First-principles data

When Ba2Pt2SnSbGe4 [Amm2] is calculated with DFT (PBEsol), the density of states within about 0.2 eV of the Fermi level is 0.348 states/eV per atom.
We ran rMS-RPBEl on PtTe5 [P2/m] (+1.12% shear strain between [010] and [100]) and found that its density of states within about 0.2 eV of the Fermi level is 0.272 states/eV per atom, its energy relative to the unstrained cell is 0.363 meV/atom and its shear stress is 0.366 GPa.
When CaC6 [R-3m] is calculated with DFT (r2SCAN), the density of states within about 0.2 eV of the Fermi level is 0.192 states/eV per atom.
When PtB2 [Pmmn] is calculated with rSCAN, the density of states within about 0.2 eV of the Fermi level is 0.298 states/eV per atom.
When LuCuGe [P6_3/mmc] (with the lattice vectors of LuCuSi) is calculated with vdW-DF-cx, the density of states within about 0.2 eV of the Fermi level is 0.361 states/eV per atom.
We ran hybrid DFT (HSE06) on YNi2Zn3 [P6/mmm] and found that its density of states within about 0.2 eV of the Fermi level is 0.483 states/eV per atom.
When HfTaVSi6 [P2] is calculated with DFT (PBEsol), the density of states within about 0.2 eV of the Fermi level is 0.266 states/eV per atom, the shear modulus (Hill average) is 136.4 GPa, the Young's modulus (Hill average) is 324.4 GPa, the Poisson's ratio (Hill average) is 0.189, the longitudinal speed of sound in a polycrystal is 6.875 km/s and the transverse speed of sound in a polycrystal is 4.256 km/s.
We ran BLYP on IrRhIn2 [Pmmm] and found that its density of states within about 0.2 eV of the Fermi level is 0.317 states/eV per atom and its mean Fermi velocity is 6.531 10⁵ m/s.
We ran DFT (r2SCAN) on Sn2Ge4SiC [Fmm2] (uniaxial strain ε = +2.4% along [001]) and found that its density of states within about 0.2 eV of the Fermi level is 0.035 states/eV per atom, its energy relative to the unstrained cell is 4.033 meV/atom and its uniaxial stress, positive in tension is 2.495 GPa.
We ran hybrid DFT (HSE06) on SrPdAs [P63/mmc] (on the lattice of SrPdP) and found that its density of states within about 0.2 eV of the Fermi level is 0.310 states/eV per atom.
When Ba2TiNbO6 [Fm-3m] (at 4 gigapascals) is calculated with r2SCAN+D3(BJ)-ATM, the density of states within about 0.2 eV of the Fermi level is 0.212 states/eV per atom.
We ran hybrid DFT (HSE06) on LaMgAuAg [R3m] and found that its density of states within about 0.2 eV of the Fermi level is 0.601 states/eV per atom and its mean Fermi velocity is 5.924 10⁵ m/s.
When LaLu2NO2 [P-3m1] is calculated with DFT (r2SCAN), the density of states within about 0.2 eV of the Fermi level is 0.129 states/eV per atom, the Drude plasma energy (mean over directions) is 3.197 eV, the Drude plasma energy (in the basal plane) is 3.487 eV, the Drude plasma energy (along c) is 2.519 eV, the resistivity times mean free path, ρλ (mean over directions) is 33.53 10⁻¹⁶ Ω m² and the resistivity times mean free path, ρλ (in the basal plane) is 28.94 10⁻¹⁶ Ω m².
When Si3C2 [Cm] (under biaxial strain of +0.8% in the (001) plane) is calculated with DFT (r2SCAN), the density of states within about 0.2 eV of the Fermi level is 0.136 states/eV per atom, the energy relative to the unstrained cell is 1.369 meV/atom and the mean in-plane stress, positive in tension is 2.277 GPa.
We ran HISS+SOC on Cu2Ni3Sn2 [R-3m] (with the lattice vectors of Au2Ni3Sn2) and found that its density of states within about 0.2 eV of the Fermi level is 0.346 states/eV per atom.
When Sc3AlC [Cmmm] (with the lattice vectors of Sc3AlO) is calculated with DFT (PBEsol), the density of states within about 0.2 eV of the Fermi level is 0.632 states/eV per atom.
We ran hybrid DFT (HSE06) on Y2TeSe [R3m] and found that its density of states within about 0.2 eV of the Fermi level is 0.108 states/eV per atom.
We ran LAK on Sc2Pd3Pt [R-3m] and found that its density of states within about 0.2 eV of the Fermi level is 0.675 states/eV per atom.
When Lu3TeS2 [P-3m1] (with the lattice vectors of La3TeS2) is calculated with hybrid DFT (HSE06), the density of states within about 0.2 eV of the Fermi level is 0.548 states/eV per atom.
We ran DFT (LDA) on TiAu2 [P4/nmm] and found that its density of states within about 0.2 eV of the Fermi level is 0.453 states/eV per atom.
When Pt2Pd2Mg [Immm] (with the lattice vectors of Pt2Pd2Zn) is calculated with HSE12, the density of states within about 0.2 eV of the Fermi level is 0.376 states/eV per atom.
When Ni3Sn-type La3Al is calculated with DFT (r2SCAN), the density of states within about 0.2 eV of the Fermi level is 1.074 states/eV per atom.
When TaRhPt2 [P4/mmm] is calculated with DFT (r2SCAN), the density of states within about 0.2 eV of the Fermi level is 0.233 states/eV per atom, the mean Fermi velocity is 3.835 10⁵ m/s, the Drude plasma energy (mean over directions) is 2.804 eV, the Drude plasma energy (in the basal plane) is 2.643 eV, the Drude plasma energy (along c) is 3.100 eV and the resistivity times mean free path, ρλ (mean over directions) is 36.90 10⁻¹⁶ Ω m².
When InGa2PSb2 [P3m1] is calculated with r2SCAN+D3(BJ), the density of states within about 0.2 eV of the Fermi level is 0.074 states/eV per atom.
We ran vdW-DF3-opt1 on LaAu5 [P6/mmm] and found that its density of states within about 0.2 eV of the Fermi level is 0.521 states/eV per atom.
When Hf2Nb2CN3 [Pmm2] is calculated with hybrid DFT (HSE06), the density of states within about 0.2 eV of the Fermi level is 0.289 states/eV per atom.
When ZrMoCo4 [F-43m] is calculated with PBEsol+SOC, the density of states within about 0.2 eV of the Fermi level is 1.685 states/eV per atom.
When Ti2NiB2 [Cmmm] is calculated with AM05, the density of states within about 0.2 eV of the Fermi level is 0.655 states/eV per atom.
When SnAs [P6_3/mmc] is calculated with DFT (LDA), the density of states within about 0.2 eV of the Fermi level is 0.272 states/eV per atom.
When TiNbGa2As2 [P4mm] is calculated with DFT (LDA), the density of states within about 0.2 eV of the Fermi level is 0.476 states/eV per atom.
We ran WC on TiAgAl [P6_3/mmc] and found that its density of states within about 0.2 eV of the Fermi level is 0.968 states/eV per atom.
When Zn3In [P6_3/mmc] is calculated with DFT (LDA), the density of states within about 0.2 eV of the Fermi level is 0.333 states/eV per atom.